Calculated properties

* orthorhombic ordered ZnS0.2Se0.4Te0.4 in #44, uniaxial [100] strain of -2.4%: Stillinger-Weber (force field) atomic volume 24.4 Å³/atom
* tetragonal YIn2AlN4 in #139: MACE-MPA-0+D3(BJ) (machine-learned potential) atomic volume 12.2 Å³/atom
* MnFeCo3Ni3 in P4mm, +2.25% biaxial strain in the (001) plane, other dimensions held: SevenNet-l3i5 (machine-learned potential) E(ε) − E(0) 8.813 meV/atom, avg. in-plane stress (+ = tension) 5.435 GPa
* HgV2P4O14 in P-1, -3% biaxial strain in the (010) plane, other dimensions held: AM05 magnetic moment per atom 0.14 Bohr magnetons per atom
* monoclinic ordered ZnGe0.5Si0.5N2 in #7, uniaxial [001] strain of +2%: DFT (PBE) theoretical minimum direct band gap 2.723 eV
* cubic Se in #221: DFT-LDA density of electronic states g(E) within roughly 0.2 eV on either side of the Fermi level 0.477 states/eV per atom, ⟨v_F⟩ 16.48 10⁵ m/s
* tetragonal KLaCrO4 in #107, using the KLaMoO4 cell parameters: DFT (PBE) average nearest-neighbor distance ⟨d_NN⟩ 2.100 Å, average distance from the Cr site to its 6 nearest neighbors 1.977 Å
* rhombohedral Ga2NAs in #160, uniaxial [1-100] strain of -0.75%: DFT (PBE) cell length a 3.618 Å, c-axis length 18.30 Å, density 5.457 g/cm³, average nearest-neighbor distance ⟨d_NN⟩ 2.113 Å, smallest first-neighbour distance of gallium 1.967 Å, distance from gallium to the furthest atom in its first coordination sphere 2.168 Å
* monoclinic FeCoPt2B4 in #6, under biaxial strain of +1.6% in the (100) plane, other dimensions fixed: DFT (PBE) (remark: doubtful: the average over energy may be far from the value at the Fermi level itself, and can even change the other way) density of electronic states g(E) within roughly 0.2 eV on either side of the Fermi level 0.251 states/eV per atom
* orthorhombic ordered In0.5Ga0.5Te in #23, under biaxial strain of +2% in the (010) plane, other dimensions fixed: r2SCAN+SOC E(ε) − E(0) 4.473 meV/atom, avg. in-plane stress (+ = tension) 1.092 GPa
* monoclinic ordered Ga0.5Al0.5N in #6: DFT-LDA d_min(Ga–any atom) 1.915 Å
* trigonal Mg2ZnO3 in #164, (0001)-plane biaxial strain: +1.5%: GLLB-SC theoretical minimum direct band gap 5.584 eV
* cubic perovskite MgSnO3: DFT (PBEsol) atomic volume 13.0 Å³/atom
* YGa3O6 in R3, -3% biaxial strain in the (0001) plane: r2SCAN+D3(BJ)-ATM theoretical VBM–CBM gap 3.99 eV
* monoclinic HfWTi2Si4 in #6, (001)-plane biaxial strain: +1.5%: DFT-LDA density of electronic states g(E) within roughly 0.2 eV on either side of the Fermi level 0.582 states/eV per atom
* tetragonal Co2HfSi2 in #139: TPSS density of electronic states g(E) within roughly 0.2 eV on either side of the Fermi level 0.467 states/eV per atom